MACE-MPA-0 (machine-learned potential) predicts that Zr2WSi2 (#127) (+1.6% biaxial strain in the (001) plane) has a strain energy per atom of 8.062 meV atom⁻¹ and an avg. in-plane stress (+ = tension) of 4.702 GPa.
MEAM (force field) predicts that FeMn3Ni3 (#160) (-1.6% uniaxial strain along [0001]) has a strain energy per atom of 1.930 meV atom⁻¹ and a uniaxial tensile stress (negative in compression) of -3.297 GPa.
PET-OMAD-S (machine-learned potential) gives Ga6AlAsSb6 (#160) (+2% biaxial strain in the (0001) plane, other dimensions held) a strain energy per atom of 8.076 meV atom⁻¹ and an avg. in-plane stress (+ = tension) of 2.208 GPa.
r2SCAN gives Sc2GaF9 (P-3m1) (-3.6% uniaxial strain along [0001]) a strain energy per atom of 4.287 meV atom⁻¹ and a uniaxial tensile stress (negative in compression) of -2.241 GPa.
rVV10 gives NiPtO4 (#164) (-3% uniaxial strain along [0001], other dimensions held) a strain energy per atom of 1.914 meV atom⁻¹ and a uniaxial tensile stress (negative in compression) of -1.969 GPa.
Stillinger-Weber (force field) predicts that Cd5Zn2Se2Te5 (#160) (+2.4% uniaxial strain along [0001]) has a strain energy per atom of 3.666 meV atom⁻¹ and a uniaxial tensile stress (negative in compression) of 1.623 GPa.
vdW-DF2 gives Mg2SnSiN4 (#82) (-4.5% biaxial strain in the (001) plane) a strain energy per atom of 31.74 meV atom⁻¹ and an avg. in-plane stress (+ = tension) of -9.245 GPa.
CHGNet 0.3.0 (machine-learned potential) gives Sr3TiAl2O9 (#164) (+3% uniaxial strain along [0001], other dimensions held) a strain energy per atom of 8.394 meV atom⁻¹ and a uniaxial tensile stress (negative in compression) of 7.564 GPa.
MEAM (force field) gives Fe7Ni2 (#164) (+3.6% biaxial strain in the (0001) plane) a strain energy per atom of 31.44 meV atom⁻¹ and an avg. in-plane stress (+ = tension) of 11.24 GPa.
WC predicts that W (-2.25% uniaxial strain along [111], other dimensions held) (remark: doubtful) has a strain energy per atom of 14.42 meV atom⁻¹.
MACE-MPA-0 (machine-learned potential) predicts that BaCu3O4 (#65) (+0.75% uniaxial strain along [001]) has a strain energy per atom of 0.174 meV atom⁻¹ and a uniaxial tensile stress (negative in compression) of 0.478 GPa.
SevenNet-0+D3(BJ) (machine-learned potential) predicts that Cu6V2S4TeSe3 (#8) (-0.5% biaxial strain in the (001) plane) has a strain energy per atom of 0.187 meV atom⁻¹ and an avg. in-plane stress (+ = tension) of -0.306 GPa.
PET-MAD-S 1.6 (machine-learned potential) predicts that Y3CuSe6 (P-1) (+3% uniaxial strain along [001], other dimensions held) has a strain energy per atom of 6.183 meV atom⁻¹ and a uniaxial tensile stress (negative in compression) of 2.554 GPa.
MACE-MPA-0 (machine-learned potential) predicts that SnGeSi6 (#82) (+2.4% biaxial strain in the (100) plane, other dimensions held) has a strain energy per atom of 13.79 meV atom⁻¹ and an avg. in-plane stress (+ = tension) of 3.857 GPa.
SevenNet-0 (machine-learned potential) gives Pb7S3SeTe3 (R3m) (-1.5% biaxial strain in the (10-10) plane) a strain energy per atom of 2.496 meV atom⁻¹ and an avg. in-plane stress (+ = tension) of -0.866 GPa.
MACE-MPA-0 (machine-learned potential) predicts that TiCo (Pm-3m) (-2% biaxial strain in the (110) plane) has a strain energy per atom of 7.370 meV atom⁻¹ and an avg. in-plane stress (+ = tension) of -4.611 GPa.
PET-OMat-S (machine-learned potential) predicts that AgCuAu2Sn2 (#71) (-2% uniaxial strain along [100]) has a strain energy per atom of 1.114 meV atom⁻¹ and a uniaxial tensile stress (negative in compression) of -0.848 GPa.
r²SCAN+D3(BJ) predicts that Sb8Se9 (#166) (+1% biaxial strain in the (0001) plane) has a strain energy per atom of 1.463 meV atom⁻¹ and an avg. in-plane stress (+ = tension) of 0.832 GPa.
SevenNet-l3i5 (machine-learned potential) gives FeAl (Pm-3m) (-1% uniaxial strain along [110]) a strain energy per atom of 1.035 meV atom⁻¹ and a uniaxial tensile stress (negative in compression) of -2.805 GPa.
SCAN predicts that Mg2ZrPbO6 (#146) (+1% biaxial strain in the (0001) plane) has a strain energy per atom of 2.209 meV atom⁻¹ and an avg. in-plane stress (+ = tension) of 3.203 GPa.
r²SCAN+rVV10 predicts that C9H5N (#2) (+1.5% biaxial strain in the (010) plane) has a strain energy per atom of 0.651 meV atom⁻¹ and an avg. in-plane stress (+ = tension) of 0.636 GPa.
SevenNet-0+D3(BJ) (machine-learned potential) predicts that NaScS2 (R-3m) (+3% uniaxial strain along [11-20], other dimensions held) has a strain energy per atom of 5.697 meV atom⁻¹ and a uniaxial tensile stress (negative in compression) of 3.062 GPa.
r²SCAN+D3(BJ) gives 3R-InSe (+2.4% biaxial strain in the (10-10) plane) a strain energy per atom of 5.030 meV atom⁻¹ and an avg. in-plane stress (+ = tension) of 1.095 GPa.
PBEsol predicts that wurtz-kesterite Cu2ZnSiS4 (-4.5% biaxial strain in the (001) plane) has a strain energy per atom of 35.58 meV atom⁻¹ and an avg. in-plane stress (+ = tension) of -6.881 GPa.